First-principles data

compound; case; method; remark; result
amorphous InGaZnO4 quenched at 270 K/ps; "H on metal at an O vacancy holding one H (charge -1; with two electrons trapped on metals)"; LAK on r2SCAN geometries; "such values missed their lab check, which had only other elements; a learned potential made the glass; most sites may ionize in a larger cell; some sites aren't minima in HSE06; some sites include a lasting rearrangement of the glass; most sites are probably less stable than at charge +1"; "magnitude of the ²H NQCC C_Q, 26-site average 0.069 MHz; minimum magnitude of the ²H quadrupolar coupling constant C_Q over 26 sites 0.039 MHz; upper end of the range of ²H C_Q magnitudes at 26 sites 0.103 MHz; standard deviation (1σ) of the magnitude of the ²H quadrupolar coupling constant C_Q over 26 sites 0.019 MHz; average absolute quadrupolar coupling constant C_Q of H-2, 4 sites bonded to 1 Ga and 1 Zn 0.070 MHz"
a-In-Ga-O (cation ratio In:Ga = 1:5); H on metal at an O vacancy holding one H (charge +1); r²SCAN; "such values missed their lab check, which had only other elements; a learned potential made the glass; some sites aren't minima in HSE06; some sites include a lasting rearrangement of the glass"; average absolute quadrupolar coupling constant C_Q of H-2, 6 sites bonded to 1 In and 1 Ga 0.071 MHz
amorphous oxide with a metal composition of In:Ga:Zn = 1:1:4; "H on metal at an O vacancy holding one H (charge -1; with two electrons trapped on metals)"; LAK on r2SCAN geometries; "such values missed their lab check, which had only other elements; a learned potential made the glass; most sites may ionize in a larger cell; some sites include a lasting rearrangement of the glass; most sites are probably less stable than at charge +1"; "average absolute quadrupolar coupling constant C_Q of H-2, 9 sites bonded to 2 Zn 0.065 MHz; average absolute quadrupolar coupling constant C_Q of H-2, 3 sites bonded to 3 Zn 0.047 MHz"
a-Ga-Zn-O (cation ratio Ga:Zn = 5:1); "hydroxyl's H at interstitial H (charge -1; with two electrons trapped on metals)"; r²SCAN; "such values missed their lab check, which had only other elements; a learned potential made the glass; some sites may ionize in a larger cell; some sites aren't minima in HSE06; most sites include a lasting rearrangement of the glass"; absolute ²H quadrupole coupling constant C_Q, averaged over the 7 sites where the attached O is coordinated by 1 Ga and 1 Zn 0.276 MHz
a-In-Zn-O (cation ratio In:Zn = 1:5); "H on metal at an O vacancy holding one H (charge -1; with two electrons trapped on metals)"; LAK on r2SCAN geometries; "such values missed their lab check, which had only other elements; a learned potential made the glass; most sites may ionize in a larger cell; some sites include a lasting rearrangement of the glass; most sites are probably less stable than at charge +1"; "magnitude of the ²H NQCC C_Q, 19-site average 0.057 MHz; minimum magnitude of the ²H quadrupolar coupling constant C_Q over 19 sites 0.032 MHz; upper end of the range of ²H C_Q magnitudes at 19 sites 0.090 MHz; standard deviation (1σ) of the magnitude of the ²H quadrupolar coupling constant C_Q over 19 sites 0.018 MHz; average absolute quadrupolar coupling constant C_Q of H-2, 7 sites bonded to 2 Zn 0.069 MHz; average absolute quadrupolar coupling constant C_Q of H-2, 7 sites bonded to 3 Zn 0.051 MHz"
amorphous In-Ga-Zn oxide (In:Ga:Zn = 5:1:6); H on metal at an O vacancy holding one H (charge +1); LAK on r2SCAN geometries; "such values missed their lab check, which had only other elements; a learned potential made the glass; some sites include a lasting rearrangement of the glass"; "magnitude of the ²H NQCC C_Q, 21-site average 0.057 MHz; minimum magnitude of the ²H quadrupolar coupling constant C_Q over 21 sites 0.032 MHz; upper end of the range of ²H C_Q magnitudes at 21 sites 0.083 MHz; standard deviation (1σ) of the magnitude of the ²H quadrupolar coupling constant C_Q over 21 sites 0.014 MHz; average absolute quadrupolar coupling constant C_Q of H-2, 3 sites bonded to 2 In 0.057 MHz; average absolute quadrupolar coupling constant C_Q of H-2, 3 sites bonded to 2 In and 1 Zn 0.046 MHz"
amorphous oxide with a metal composition of In:Ga:Zn = 3:2:1; hydroxyl's H at an O vacancy holding two H (charge +2); HSE06 on r2SCAN geometries; "such values missed their lab check, which had only other elements; a learned potential made the glass"; "magnitude of the ²H NQCC C_Q, 8-site average 0.225 MHz; minimum magnitude of the ²H quadrupolar coupling constant C_Q over 8 sites 0.096 MHz; upper end of the range of ²H C_Q magnitudes at 8 sites 0.301 MHz; standard deviation (1σ) of the magnitude of the ²H quadrupolar coupling constant C_Q over 8 sites 0.070 MHz; absolute ²H quadrupole coupling constant C_Q, averaged over the 3 sites where the attached O is coordinated by 2 In and 1 Ga 0.222 MHz; absolute ²H quadrupole coupling constant C_Q, averaged over the 4 sites where the attached O is coordinated by 1 In and 1 Ga 0.260 MHz"
a-In-Zn-O (cation ratio In:Zn = 1:2); hydroxyl's H at interstitial H (charge +1); r²SCAN; "such values missed their lab check, which had only other elements; a learned potential made the glass; some sites aren't minima in HSE06; some sites include a lasting rearrangement of the glass"; "magnitude of the ²H NQCC C_Q, 27-site average 0.227 MHz; minimum magnitude of the ²H quadrupolar coupling constant C_Q over 27 sites 0.092 MHz; upper end of the range of ²H C_Q magnitudes at 27 sites 0.301 MHz; standard deviation (1σ) of the magnitude of the ²H quadrupolar coupling constant C_Q over 27 sites 0.063 MHz; magnitude of the ²H quadrupole coupling constant C_Q (e²qQ/h), mean of 3 sites whose O bonds to 2 In 0.224 MHz; absolute ²H quadrupole coupling constant C_Q, averaged over the 6 sites where the attached O is coordinated by 2 In and 1 Zn 0.220 MHz"